Calculated properties

compound & space group & system & functional & result \\
\hline
CuAg2NbS3Te & Cm & ordered Cm structure with 67% unlike-atom pairs & ωB97X & computed band gap 6.50 eV \\
Co3Pd & P-6m2 & ferromagnetic configuration & GGA-PBEsol & density of states within about 0.2 eV of the Fermi energy 0.982 states/eV per atom; mean Fermi velocity ⟨vF⟩ 3.042 10⁵ m/s; spin polarisation near the Fermi level -68.16 %; maximum local spin moment 1.839 μB \\
Cs2RbCrF6 & Fm-3m & - & GGA-PBEsol & Poisson's ratio νH in the Hill approximation 0.322; longitudinal sound speed in the polycrystalline material 3.591 km s⁻¹; transverse sound velocity vt of the polycrystalline aggregate 1.842 km s⁻¹; Debye temperature derived from elastic moduli 230.4 K \\
CaMgW4O10 & Amm2 & at the lattice parameters of CaMgV4O10 & r²SCAN & density of states within about 0.4 eV of the Fermi energy 0.258 states/eV per atom \\